Relaxed structures from a DFT study of interstitial F in a stack of monoclinic HfO2(010) between TiN(001) electrodes with 7.5 more O per nm²

They can include metastable forms and reference structures, such as a clean host or a free molecule. Learned potentials proposed many of the starting structures, and made any amorphous part.

A periodic cell (FHf56N60O128Ti60), relaxed in r2SCAN:
305
Lattice="10.59 0 0 3.6134 10.0883 0 0.1705 -0.6816 30.7804" pbc="T T T"
Ti 1.578 4.243 0.01
Ti 3.883 5.972 0.031
Ti 12.753 8.486 0.037
Ti 3.295 1.731 0.161
N 10.093 4.843 0.214
N 5.954 5.493 0.239
N 8.283 7.236 0.156
N 9.588 0.369 0.339
N 1.222 2.173 0.322
N 7.568 3.097 0.336
N 3.588 3.859 0.302
N 12.436 6.375 0.267
N 4.263 7.977 0.343
N 10.71 8.888 0.257
N 6.579 9.704 0.35
N 5.304 1.438 0.357
Ti 10.024 4.721 2.127
Ti 8.32 7.225 2.097
Ti 7.693 3.016 2.231
Ti 9.453 0.493 2.288
N 7.393 0.913 2.257
Ti 5.345 1.336 2.333
Ti 1.175 2.177 2.308
N 12.094 4.28 2.282
N 8.019 5.143 2.298
Ti 5.979 5.539 2.28
N 3.901 5.949 2.313
Ti 12.41 6.379 2.312
N 12.744 8.467 2.325
Ti 10.66 8.903 2.255
Ti 6.599 9.682 2.32
N 0.928 0.05 2.368
N 3.265 1.747 2.354
N 9.739 2.612 2.392
N 5.636 3.448 2.391
Ti 3.614 3.864 2.366
N 10.351 6.802 2.383
N 6.297 7.612 2.389
Ti 4.242 8.037 2.365
N 8.639 9.3 2.365
Ti 12.073 4.293 4.438
Ti 0.902 0.07 4.483
N 9.438 0.491 4.46
Ti 7.386 0.909 4.471
N 5.333 1.327 4.483
Ti 3.279 1.748 4.46
N 1.207 2.177 4.458
Ti 9.729 2.625 4.46
N 7.698 3.023 4.486
Ti 5.666 3.44 4.49
N 3.576 3.855 4.468
N 10.055 4.701 4.454
Ti 8.035 5.112 4.486
N 5.973 5.528 4.473
Ti 3.897 5.952 4.471
N 12.412 6.378 4.471
Ti 10.351 6.794 4.458
N 8.331 7.205 4.489
Ti 6.312 7.613 4.505
N 4.219 8.05 4.477
Ti 12.718 8.466 4.453
N 10.686 8.884 4.458
Ti 8.657 9.28 4.484
N 6.588 9.729 4.485
N 0.916 0.07 6.587
Ti 9.425 0.482 6.613
N 3.255 1.767 6.576
Ti 1.197 2.223 6.624
N 9.746 2.606 6.58
N 5.641 3.439 6.619
Ti 3.552 3.868 6.581
N 12.089 4.293 6.554
N 8.034 5.104 6.561
Ti 5.975 5.526 6.633
N 3.893 5.957 6.631
N 10.366 6.764 6.647
Ti 4.181 8.041 6.577
N 12.748 8.458 6.553
N 8.645 9.294 6.552
Ti 6.62 9.728 6.635
N 7.379 0.905 6.684
Ti 5.318 1.326 6.654
Ti 7.724 3.004 6.69
Ti 12.406 6.368 6.667
N 6.292 7.624 6.661
Ti 10.692 8.89 6.713
Ti 10.066 4.681 6.849
Ti 8.361 7.184 6.818
N 9.466 0.376 8.585
N 5.19 1.445 8.605
N 1.219 2.198 8.592
N 3.533 3.927 8.603
N 4.208 8.045 8.641
N 10.807 8.815 8.611
N 6.574 9.73 8.619
N 7.674 3.02 8.687
N 5.948 5.53 8.677
N 12.432 6.417 8.704
N 8.291 7.07 8.73
Ti 0.887 0.084 8.781
N 10.104 4.67 8.787
Ti 5.63 3.42 8.912
Ti 3.914 5.934 8.916
Ti 6.218 7.663 8.938
Ti 7.472 0.844 9.037
Ti 3.152 1.943 9.171
Ti 10.36 6.883 9.309
Ti 12.79 8.388 9.277
Ti 9.684 2.625 9.517
Ti 12.139 4.167 9.494
Ti 7.983 5.094 9.611
Ti 8.327 9.82 9.704
O 6.422 0.34 10.492
O 1.032 0.371 10.515
O 8.627 1.311 10.597
O 2.724 3.033 10.676
O 5.553 3.307 10.685
O 3.732 0.826 10.776
O 10.892 3.099 10.819
O 3.941 5.871 10.821
O 11.304 7.818 10.806
O 6.044 7.937 10.809
O 9.327 6.176 10.869
O 8.617 3.742 10.978
O 11.974 5.302 11.018
O 13.63 8.411 11.005
O 6.897 5.53 11.079
O 8.538 8.594 11.113
Hf 10.272 4.725 12.007
Hf 5.156 4.768 12.025
Hf 4.808 9.114 11.951
Hf 10.255 9.149 12.069
Hf 12.862 6.821 12.167
Hf 7.588 7.061 12.232
Hf 3.014 1.944 12.388
Hf 8.307 2.107 12.404
O 1.498 0.769 13.023
O 6.806 0.846 13.044
O 4.448 3.251 13.295
O 11.363 5.889 13.328
O 6.103 5.973 13.33
O 9.743 3.286 13.42
O 3.484 5.647 13.418
O 3.672 8.177 13.416
O 11.673 8.344 13.383
O 6.356 8.431 13.381
O 1.846 3.229 13.492
O 7.077 3.339 13.493
O 8.743 5.722 13.461
O 9.03 8.262 13.501
O 9.398 0.819 13.578
O 4.139 0.798 13.681
Hf 11.044 1.933 14.42
Hf 5.721 1.957 14.45
Hf 4.912 6.987 14.574
Hf 10.23 6.964 14.598
Hf 3.069 4.164 14.912
Hf 8.368 4.209 14.937
Hf 7.59 9.26 14.913
Hf 12.877 9.264 14.857
O 0.409 0.155 15.441
O 5.698 0.248 15.611
O 4.718 5.284 15.673
O 9.993 5.302 15.72
O 1.683 2.835 15.96
O 4.31 2.809 15.988
O 6.974 2.83 15.99
O 9.641 2.816 15.969
O 3.47 7.867 16.026
O 6.147 7.883 15.95
O 11.43 7.926 15.977
O 8.773 7.88 16.055
O 12.684 5.347 16.236
O 2.979 0.245 16.299
O 8.375 0.256 16.322
O 7.382 5.342 16.28
Hf 4.879 9.278 17.023
Hf 5.747 4.213 17.062
Hf 11.066 4.186 17.07
Hf 10.22 9.312 17.099
Hf 3.046 1.877 17.54
Hf 8.448 1.946 17.508
Hf 7.522 7.01 17.522
Hf 12.804 6.991 17.509
O 1.113 0.994 17.883
O 5.819 5.933 18.211
O 11.121 5.926 18.203
O 6.868 0.867 18.259
O 4.422 0.701 18.524
O 4.487 3.309 18.544
O 9.809 3.337 18.537
O 3.658 8.388 18.544
O 1.846 3.401 18.584
O 7.159 3.354 18.584
O 8.979 8.342 18.555
O 6.3 8.434 18.574
O 11.618 8.379 18.616
O 3.176 5.921 18.928
O 8.472 5.905 18.926
O 9.343 0.895 19.008
Hf 5.772 1.963 19.572
Hf 4.874 7.011 19.643
Hf 10.173 6.999 19.645
F 2.557 1.243 19.689
Hf 11.095 1.908 19.652
Hf 7.579 9.389 20.017
Hf 3.11 4.21 20.087
Hf 8.433 4.205 20.078
Hf 12.883 9.264 20.091
O 0.427 0.2 20.783
O 5.672 0.291 20.753
O 4.811 5.294 20.792
O 10.094 5.309 20.819
O 7.004 2.838 21.113
O 6.133 7.865 21.099
O 11.427 7.876 21.138
O 4.347 2.813 21.169
O 9.652 2.815 21.174
O 1.675 2.903 21.196
O 3.5 7.875 21.223
O 8.773 7.936 21.162
O 7.459 5.297 21.509
O 12.755 5.325 21.515
O 8.322 0.233 21.552
O 3.163 0.115 21.741
Hf 5.773 4.22 22.203
Hf 11.053 4.231 22.225
Hf 10.202 9.283 22.22
Hf 4.958 9.242 22.263
Hf 3.077 1.933 22.649
Hf 8.361 1.947 22.65
Hf 7.535 7.036 22.621
Hf 12.831 7.01 22.673
O 1.334 0.889 23.362
O 6.615 0.896 23.381
O 5.885 5.887 23.455
O 11.202 5.884 23.476
O 4.497 3.352 23.68
O 9.781 3.352 23.677
O 8.969 8.413 23.724
O 1.83 3.314 23.788
O 7.124 3.321 23.759
O 3.688 8.397 23.787
O 6.332 8.369 23.758
O 11.613 8.402 23.754
O 8.576 5.935 24
O 9.262 0.896 24.142
O 3.271 5.929 24.063
O 3.964 0.951 24.211
Hf 5.686 1.967 24.845
Hf 10.98 1.956 24.813
Hf 4.93 7.018 24.834
Hf 10.21 7.022 24.795
Hf 3.064 4.222 25.147
Hf 8.339 4.272 25.136
Hf 7.545 9.293 25.293
Hf 12.863 9.265 25.297
O 10.845 0.328 26.041
O 5.577 0.314 26.111
O 9.54 2.962 26.224
O 11.503 7.88 26.247
O 6.152 7.991 26.225
O 6.895 2.878 26.335
O 4.307 3.024 26.291
O 9.822 5.503 26.264
O 4.5 5.56 26.31
O 8.833 7.941 26.298
O 1.62 2.783 26.352
O 12.471 5.24 26.401
O 7.198 5.343 26.391
O 3.548 7.968 26.454
O 8.162 0.284 26.697
O 2.893 0.366 26.682
Hf 10.265 9.117 27.323
Hf 4.992 9.272 27.338
Hf 10.979 4.159 27.497
Hf 5.708 4.394 27.564
Hf 8.31 2.077 27.658
Hf 2.815 6.455 27.708
Hf 8.292 6.504 27.719
Hf 3.167 2.109 27.775
O 10.027 2.628 28.614
O 11.66 5.693 28.646
O 4.928 2.81 28.718
O 6.592 5.916 28.705
O 9.944 7.485 28.744
O 0.624 0.295 28.941
O 1.928 3.287 28.916
O 7.256 3.404 28.916
O 9.232 5.047 28.852
O 4.032 5.351 28.906
O 7.667 8.126 28.9
O 12.997 7.914 29.045
O 5.246 8.177 29.048
O 6.315 -0.17 29.122
O 3.309 0.757 29.203
O 8.52 0.802 29.241
Ti 10.241 1.388 30.012
Ti 10.575 6.127 30.116
Ti 6.422 7.048 30.235
Ti 8.874 8.599 30.206
Ti 8.197 4.344 30.416
Ti 5.765 2.838 30.454
Ti 4.818 9.268 30.554
Ti 7.466 0.296 30.691

A periodic cell (FHf56N60O128Ti60), relaxed in r2SCAN:
305
Lattice="10.59 0 0 3.6134 10.0883 0 0.1705 -0.6816 30.7804" pbc="T T T"
Ti 1.59 4.238 0.006
Ti 3.893 5.969 0.026
Ti 12.768 8.482 0.033
Ti 3.308 1.728 0.163
N 10.107 4.832 0.215
N 5.965 5.483 0.242
N 8.293 7.233 0.158
N 9.593 0.369 0.339
N 1.235 2.172 0.324
N 7.594 3.087 0.333
N 3.6 3.858 0.304
N 12.45 6.372 0.268
N 4.275 7.977 0.341
N 10.724 8.882 0.258
N 5.32 1.44 0.361
N 6.59 9.706 0.351
Ti 10.037 4.718 2.126
Ti 8.332 7.221 2.095
Ti 7.706 3.012 2.232
Ti 9.466 0.488 2.291
N 7.406 0.909 2.261
Ti 5.36 1.333 2.331
Ti 1.187 2.175 2.31
N 12.106 4.278 2.285
N 8.032 5.139 2.299
Ti 5.992 5.533 2.276
N 3.915 5.946 2.314
Ti 12.423 6.376 2.311
N 12.757 8.463 2.325
Ti 10.674 8.898 2.254
Ti 6.611 9.68 2.32
N 0.94 0.047 2.368
N 3.279 1.745 2.358
N 9.753 2.608 2.393
N 5.651 3.444 2.392
Ti 3.628 3.862 2.367
N 10.364 6.798 2.383
N 6.31 7.609 2.39
Ti 4.256 8.034 2.363
N 8.652 9.296 2.365
Ti 12.086 4.29 4.44
Ti 0.916 0.067 4.485
N 9.451 0.487 4.462
Ti 7.399 0.905 4.474
N 5.346 1.324 4.486
Ti 3.292 1.745 4.462
N 1.22 2.174 4.46
Ti 9.741 2.622 4.462
N 7.712 3.019 4.487
Ti 5.68 3.436 4.492
N 3.589 3.853 4.468
N 10.067 4.698 4.456
Ti 8.047 5.109 4.487
N 5.986 5.524 4.474
Ti 3.911 5.95 4.473
N 12.426 6.375 4.471
Ti 10.363 6.791 4.46
N 8.343 7.202 4.491
Ti 6.325 7.61 4.507
N 4.232 8.047 4.477
Ti 12.732 8.462 4.455
N 10.7 8.88 4.459
Ti 8.669 9.277 4.485
N 6.601 9.725 4.487
N 0.93 0.067 6.592
Ti 9.44 0.478 6.612
N 3.267 1.764 6.576
Ti 1.21 2.22 6.626
N 9.76 2.603 6.58
N 5.654 3.436 6.621
Ti 3.566 3.865 6.58
N 12.101 4.29 6.557
N 8.047 5.101 6.562
Ti 5.988 5.523 6.635
N 3.906 5.954 6.632
N 10.379 6.759 6.647
Ti 4.194 8.038 6.579
N 12.762 8.454 6.555
N 8.659 9.29 6.553
Ti 6.633 9.725 6.639
N 7.392 0.901 6.688
Ti 5.331 1.321 6.658
Ti 7.737 3 6.691
Ti 12.419 6.364 6.664
N 6.305 7.622 6.663
Ti 10.706 8.886 6.714
Ti 10.078 4.678 6.848
Ti 8.374 7.181 6.82
N 9.48 0.376 8.589
N 5.195 1.446 8.607
N 1.229 2.199 8.596
N 3.544 3.925 8.602
N 4.22 8.044 8.643
N 10.83 8.806 8.609
N 6.586 9.729 8.623
N 7.689 3.015 8.688
N 5.961 5.528 8.678
N 12.444 6.41 8.706
N 8.305 7.058 8.731
Ti 0.899 0.084 8.784
N 10.116 4.668 8.789
Ti 5.646 3.418 8.908
Ti 3.924 5.93 8.917
Ti 6.229 7.66 8.938
Ti 7.49 0.835 9.032
Ti 3.16 1.956 9.174
Ti 10.373 6.875 9.31
Ti 12.802 8.383 9.272
Ti 9.694 2.623 9.521
Ti 12.145 4.175 9.491
Ti 7.993 5.095 9.611
Ti 8.326 9.835 9.715
O 6.435 0.33 10.484
O 1.056 0.375 10.523
O 8.641 1.303 10.606
O 2.732 3.046 10.679
O 5.572 3.308 10.681
O 3.74 0.839 10.788
O 10.901 3.097 10.826
O 3.947 5.869 10.82
O 11.312 7.818 10.811
O 6.049 7.934 10.809
O 9.337 6.173 10.874
O 8.624 3.737 10.983
O 11.975 5.307 11.021
O 13.641 8.41 11.009
O 6.908 5.529 11.08
O 8.54 8.592 11.111
Hf 10.275 4.718 12.009
Hf 5.164 4.763 12.02
Hf 4.809 9.113 11.951
Hf 10.256 9.145 12.067
Hf 12.858 6.828 12.163
Hf 7.588 7.063 12.231
Hf 2.981 1.95 12.388
Hf 8.299 2.104 12.402
O 1.468 0.768 13.045
O 6.789 0.849 13.029
O 4.426 3.253 13.272
O 11.37 5.878 13.336
O 6.096 5.982 13.326
O 9.731 3.28 13.428
O 3.477 5.662 13.415
O 3.669 8.198 13.436
O 11.671 8.344 13.391
O 6.356 8.438 13.374
O 1.821 3.232 13.501
O 7.06 3.343 13.477
O 8.745 5.718 13.461
O 9.026 8.259 13.502
O 9.374 0.82 13.616
O 4.105 0.805 13.686
Hf 11.019 1.929 14.434
Hf 5.702 1.956 14.428
Hf 4.912 6.999 14.579
Hf 10.227 6.951 14.59
Hf 3.045 4.204 14.892
Hf 8.354 4.2 14.93
Hf 7.585 9.266 14.914
Hf 12.88 9.255 14.881
O 0.397 0.184 15.518
O 5.689 0.238 15.584
O 4.704 5.293 15.664
O 9.988 5.287 15.725
O 4.286 2.824 15.939
O 6.146 7.907 15.938
O 6.951 2.82 15.971
O 9.595 2.81 16.002
O 1.642 2.852 15.969
O 3.48 7.869 16.046
O 8.785 7.87 16.049
O 11.442 7.901 15.967
O 7.362 5.338 16.248
O 8.336 0.238 16.345
O 12.679 5.335 16.27
O 3.028 0.245 16.364
Hf 5.734 4.212 17.053
Hf 11.03 4.188 17.104
Hf 4.898 9.288 17.077
Hf 10.204 9.274 17.076
Hf 8.362 1.94 17.506
Hf 3.017 1.979 17.464
Hf 7.513 6.989 17.5
Hf 12.794 7.003 17.523
O 1.2 1.017 17.989
O 6.629 0.9 18.174
O 5.811 5.895 18.211
O 11.107 5.925 18.217
O 4.475 3.346 18.503
O 6.302 8.315 18.528
O 7.138 3.346 18.588
O 9.793 3.287 18.564
O 1.841 3.357 18.627
O 3.627 8.407 18.555
O 8.914 8.407 18.552
O 11.562 8.384 18.613
O 3.932 0.933 18.945
O 3.165 5.927 18.933
O 8.472 5.912 18.907
O 9.279 0.844 18.971
Hf 5.682 1.957 19.635
Hf 4.866 7.012 19.638
Hf 10.133 7.017 19.647
Hf 10.984 1.837 19.707
F 1.802 -0.127 20.036
Hf 3.101 4.211 20.083
Hf 8.392 4.223 20.081
Hf 7.47 9.311 20.074
Hf 12.794 9.261 20.154
O 5.608 0.238 20.718
O 4.8 5.301 20.798
O 10.094 5.317 20.8
O 6.947 2.842 21.109
O 6.131 7.816 21.143
O 11.407 7.868 21.142
O 10.532 0.434 21.199
O 1.676 2.788 21.151
O 4.318 2.834 21.182
O 9.586 2.88 21.17
O 3.488 7.913 21.181
O 8.757 7.884 21.189
O 8.085 0.267 21.466
O 7.445 5.295 21.524
O 12.746 5.288 21.515
O 3.247 0.141 21.84
Hf 5.761 4.231 22.217
Hf 11.044 4.213 22.204
Hf 4.93 9.344 22.184
Hf 10.118 9.275 22.217
Hf 8.345 1.91 22.627
Hf 3.096 1.944 22.701
Hf 7.499 7.034 22.656
Hf 12.82 7.01 22.664
O 1.382 0.887 23.427
O 6.577 0.877 23.403
O 11.184 5.88 23.446
O 5.882 5.874 23.49
O 7.136 3.296 23.749
O 9.791 3.342 23.671
O 4.505 3.355 23.699
O 3.666 8.412 23.736
O 11.591 8.392 23.735
O 1.828 3.339 23.775
O 6.293 8.387 23.764
O 8.925 8.405 23.757
O 8.573 5.919 24.007
O 9.255 0.885 24.113
O 3.258 5.938 24.052
O 3.953 0.978 24.283
Hf 10.976 1.96 24.811
Hf 10.198 7.012 24.789
Hf 4.906 7.058 24.813
Hf 5.688 1.957 24.869
Hf 3.063 4.234 25.15
Hf 8.335 4.257 25.128
Hf 7.521 9.288 25.306
Hf 12.844 9.265 25.276
O 10.811 0.336 26.044
O 5.553 0.315 26.149
O 9.536 2.959 26.225
O 11.489 7.882 26.233
O 6.129 7.993 26.233
O 1.621 2.79 26.344
O 6.893 2.877 26.343
O 4.305 3.045 26.308
O 9.823 5.499 26.266
O 4.491 5.575 26.308
O 8.822 7.936 26.305
O 12.462 5.249 26.393
O 7.203 5.333 26.397
O 3.527 7.971 26.429
O 8.145 0.287 26.68
O 2.863 0.364 26.702
Hf 10.259 9.114 27.322
Hf 4.959 9.278 27.338
Hf 10.978 4.16 27.492
Hf 5.704 4.401 27.557
Hf 8.312 2.071 27.656
Hf 2.82 6.454 27.698
Hf 8.295 6.496 27.718
Hf 3.169 2.106 27.774
O 10.028 2.629 28.614
O 11.67 5.689 28.646
O 4.938 2.811 28.72
O 6.593 5.918 28.709
O 9.951 7.479 28.747
O 0.63 0.309 28.949
O 1.933 3.283 28.916
O 7.263 3.403 28.92
O 9.24 5.045 28.856
O 4.035 5.351 28.904
O 7.677 8.121 28.906
O 13.015 7.913 29.039
O 5.254 8.19 29.048
O 6.326 -0.178 29.128
O 3.336 0.763 29.209
O 8.533 0.79 29.231
Ti 10.237 1.403 30.024
Ti 10.585 6.127 30.113
Ti 6.428 7.058 30.23
Ti 8.884 8.594 30.21
Ti 5.779 2.833 30.447
Ti 8.207 4.338 30.416
Ti 4.824 9.282 30.554
Ti 7.483 0.288 30.688

A periodic cell (FHf56N60O128Ti60), relaxed in r2SCAN:
305
Lattice="10.59 0 0 3.6134 10.0883 0 0.1705 -0.6816 30.7804" pbc="T T T"
Ti 1.589 4.232 0
Ti 3.892 5.964 0.021
Ti 12.771 8.478 0.025
Ti 3.311 1.731 0.171
N 10.111 4.828 0.216
N 5.965 5.482 0.243
N 8.295 7.231 0.165
N 9.598 0.364 0.337
N 1.234 2.169 0.324
N 7.592 3.084 0.336
N 3.6 3.857 0.302
N 12.448 6.368 0.262
N 4.275 7.973 0.342
N 10.728 8.883 0.26
N 5.323 1.44 0.364
N 6.591 9.703 0.357
Ti 10.04 4.716 2.127
Ti 8.334 7.22 2.1
Ti 7.708 3.011 2.233
Ti 9.469 0.486 2.29
N 7.408 0.908 2.262
Ti 5.362 1.332 2.334
Ti 1.188 2.175 2.311
N 12.108 4.277 2.283
N 8.034 5.137 2.297
Ti 5.992 5.533 2.277
N 3.915 5.945 2.313
Ti 12.423 6.376 2.31
N 12.759 8.461 2.326
Ti 10.677 8.898 2.252
Ti 6.611 9.679 2.323
N 0.942 0.046 2.37
N 3.28 1.745 2.362
N 9.754 2.607 2.393
N 5.652 3.444 2.394
Ti 3.628 3.863 2.368
N 10.366 6.797 2.385
N 6.31 7.609 2.39
Ti 4.256 8.032 2.363
N 8.654 9.296 2.366
Ti 12.088 4.29 4.44
Ti 0.917 0.067 4.486
N 9.453 0.487 4.461
Ti 7.402 0.905 4.475
N 5.348 1.325 4.487
Ti 3.294 1.746 4.463
N 1.222 2.174 4.46
Ti 9.743 2.622 4.462
N 7.713 3.019 4.487
Ti 5.681 3.437 4.492
N 3.591 3.853 4.468
N 10.069 4.698 4.457
Ti 8.049 5.109 4.487
N 5.987 5.525 4.475
Ti 3.912 5.951 4.474
N 12.427 6.375 4.471
Ti 10.365 6.791 4.46
N 8.345 7.202 4.492
Ti 6.326 7.61 4.508
N 4.233 8.047 4.478
Ti 12.734 8.462 4.456
N 10.702 8.88 4.46
Ti 8.671 9.278 4.486
N 6.603 9.726 4.489
N 0.931 0.068 6.594
Ti 9.443 0.478 6.611
N 3.268 1.767 6.576
Ti 1.211 2.222 6.627
N 9.761 2.604 6.58
N 5.656 3.438 6.621
Ti 3.568 3.868 6.58
N 12.103 4.291 6.557
N 8.049 5.101 6.561
Ti 5.99 5.525 6.634
N 3.909 5.956 6.633
N 10.382 6.76 6.649
Ti 4.197 8.039 6.58
N 12.764 8.455 6.554
N 8.661 9.292 6.554
Ti 6.633 9.727 6.639
N 7.394 0.902 6.689
Ti 5.332 1.323 6.659
Ti 7.739 3.001 6.691
Ti 12.422 6.365 6.664
N 6.306 7.624 6.665
Ti 10.707 8.887 6.715
Ti 10.08 4.679 6.846
Ti 8.376 7.183 6.818
N 9.483 0.377 8.59
N 5.192 1.453 8.606
N 1.23 2.204 8.596
N 3.546 3.93 8.602
N 4.222 8.047 8.646
N 10.836 8.806 8.607
N 6.587 9.732 8.624
N 7.69 3.016 8.687
N 5.964 5.531 8.678
N 12.447 6.409 8.708
N 8.306 7.059 8.729
Ti 0.901 0.085 8.786
N 10.119 4.67 8.789
Ti 5.648 3.421 8.907
Ti 3.927 5.934 8.919
Ti 6.232 7.663 8.937
Ti 7.497 0.841 9.029
Ti 3.158 1.965 9.174
Ti 10.375 6.882 9.306
Ti 12.805 8.385 9.274
Ti 9.7 2.629 9.521
Ti 12.148 4.186 9.488
Ti 7.995 5.102 9.609
Ti 8.324 9.847 9.716
O 6.439 0.335 10.476
O 1.061 0.386 10.526
O 8.645 1.311 10.605
O 2.732 3.055 10.679
O 5.576 3.315 10.68
O 3.74 0.849 10.79
O 10.904 3.102 10.83
O 3.951 5.872 10.824
O 11.318 7.823 10.807
O 6.051 7.944 10.815
O 9.34 6.182 10.869
O 8.627 3.745 10.978
O 11.98 5.311 11.024
O 13.645 8.416 11.014
O 6.911 5.539 11.079
O 8.544 8.6 11.105
Hf 10.276 4.727 12.005
Hf 5.174 4.769 12.021
Hf 4.809 9.121 11.952
Hf 10.262 9.154 12.062
Hf 12.862 6.831 12.165
Hf 7.588 7.077 12.227
Hf 2.971 1.958 12.388
Hf 8.309 2.115 12.4
O 6.796 0.863 13.014
O 1.465 0.772 13.058
O 4.421 3.263 13.268
O 11.368 5.892 13.33
O 6.101 5.989 13.331
O 9.733 3.294 13.428
O 3.48 5.673 13.427
O 3.676 8.211 13.444
O 6.353 8.442 13.388
O 11.677 8.357 13.386
O 1.82 3.239 13.519
O 7.06 3.36 13.454
O 8.744 5.735 13.453
O 9.026 8.272 13.491
O 9.383 0.827 13.622
O 4.103 0.817 13.673
Hf 11.016 1.939 14.446
Hf 5.705 1.97 14.412
Hf 4.917 7.01 14.582
Hf 10.226 6.969 14.582
Hf 3.053 4.201 14.898
Hf 8.349 4.234 14.92
Hf 7.584 9.283 14.91
Hf 12.889 9.259 14.882
O 5.701 0.233 15.533
O 0.387 0.22 15.577
O 4.708 5.303 15.665
O 9.993 5.304 15.712
O 4.295 2.826 15.935
O 6.952 2.868 15.94
O 1.644 2.831 15.999
O 9.597 2.834 15.984
O 3.483 7.875 16.048
O 6.141 7.917 15.97
O 8.777 7.885 16.045
O 11.447 7.909 15.954
O 8.344 0.244 16.328
O 12.682 5.339 16.262
O 7.378 5.371 16.269
O 3.025 0.257 16.363
Hf 5.739 4.237 17.047
Hf 11.034 4.208 17.091
Hf 4.906 9.281 17.097
Hf 10.201 9.291 17.053
Hf 3.048 1.979 17.486
Hf 8.358 1.959 17.465
Hf 7.499 7.031 17.528
Hf 12.79 7.007 17.518
O 6.586 0.992 17.998
O 1.308 0.907 18.185
O 5.798 5.946 18.207
O 11.113 5.927 18.217
O 9.796 3.311 18.548
O 4.477 3.37 18.481
O 8.905 8.397 18.53
O 1.844 3.352 18.608
O 7.144 3.372 18.589
O 3.616 8.409 18.567
O 6.28 8.402 18.627
O 11.545 8.392 18.583
O 4.032 0.929 18.92
O 3.163 5.932 18.928
O 8.46 5.916 18.913
O 9.195 0.897 18.979
Hf 5.751 1.974 19.581
Hf 4.845 7.024 19.644
Hf 10.977 1.905 19.7
Hf 10.136 7.017 19.662
Hf 3.094 4.216 20.088
Hf 8.406 4.232 20.09
Hf 12.72 9.279 20.134
Hf 7.636 9.351 20.104
O 5.981 0.127 20.392
F 2.386 0.489 20.776
O 4.791 5.316 20.805
O 10.101 5.286 20.79
O 10.693 0.256 20.904
O 4.346 2.811 21.112
O 6.97 2.842 21.119
O 1.672 2.856 21.123
O 11.368 7.874 21.147
O 9.6 2.832 21.191
O 8.759 7.822 21.162
O 3.426 7.863 21.197
O 6.092 7.974 21.155
O 7.429 5.322 21.507
O 12.731 5.308 21.511
O 8.211 0.228 21.629
O 4.249 0.047 22.065
Hf 5.758 4.228 22.207
Hf 11.063 4.19 22.214
Hf 4.786 9.203 22.227
Hf 10.005 9.382 22.226
Hf 3.213 1.736 22.58
Hf 8.329 1.944 22.672
Hf 12.742 7.004 22.668
Hf 7.497 7.055 22.664
O 1.421 0.829 23.275
O 6.566 0.929 23.434
O 5.862 5.892 23.466
O 11.165 5.853 23.469
O 4.492 3.308 23.634
O 1.827 3.267 23.74
O 9.788 3.329 23.68
O 3.61 8.382 23.745
O 7.114 3.339 23.771
O 6.253 8.407 23.752
O 8.909 8.371 23.787
O 11.542 8.392 23.77
O 3.236 5.918 24.047
O 8.551 5.914 24.006
O 9.289 0.875 24.108
O 3.863 1.034 24.39
Hf 11.017 1.922 24.761
Hf 4.884 7.021 24.828
Hf 10.184 7.013 24.797
Hf 5.655 1.981 24.904
Hf 3.038 4.181 25.086
Hf 8.345 4.256 25.144
Hf 7.51 9.285 25.306
Hf 12.822 9.258 25.285
O 10.858 0.295 25.987
O 5.558 0.306 26.138
O 9.553 2.926 26.211
O 6.123 7.975 26.22
O 1.623 2.747 26.325
O 4.302 3.062 26.303
O 9.816 5.483 26.273
O 4.491 5.574 26.307
O 8.816 7.933 26.322
O 11.485 7.86 26.262
O 6.894 2.873 26.354
O 12.469 5.201 26.373
O 7.2 5.328 26.406
O 3.511 7.957 26.424
O 8.152 0.279 26.686
O 2.878 0.325 26.75
Hf 10.255 9.105 27.33
Hf 4.958 9.253 27.338
Hf 10.985 4.128 27.469
Hf 5.696 4.408 27.565
Hf 8.315 2.069 27.659
Hf 2.803 6.429 27.676
Hf 8.294 6.488 27.729
Hf 3.174 2.096 27.77
O 10.028 2.625 28.615
O 11.663 5.666 28.63
O 4.94 2.806 28.713
O 6.589 5.919 28.715
O 9.954 7.47 28.753
O 0.631 0.301 28.94
O 1.934 3.267 28.906
O 7.262 3.4 28.926
O 9.235 5.038 28.867
O 4.03 5.345 28.898
O 7.679 8.116 28.916
O 13.016 7.891 29.033
O 6.324 -0.185 29.133
O 5.262 8.184 29.055
O 3.343 0.77 29.222
O 8.53 0.787 29.233
Ti 10.242 1.392 30.02
Ti 10.59 6.112 30.103
Ti 6.43 7.049 30.242
Ti 8.884 8.586 30.22
Ti 5.781 2.831 30.444
Ti 8.209 4.333 30.423
Ti 4.831 9.277 30.553
Ti 7.481 0.286 30.691
